* substrate-free TiO2 film (tetragonal rutile, P42/mnm) with (100) orientation and 6 layers of cations, at +2% biaxial strain, bare: PBEsol on r²SCAN+rVV10 geometries (remark: not checked against measurements; these methods wrongly put other TiO2 phases below rutile) energy relative to the bulk rutile (P42/mnm) phase without strain 252.5 meV per cation, energy of the equally strained crystal that it was cut from relative to the bulk rutile (P42/mnm) phase without strain 30.9 meV per cation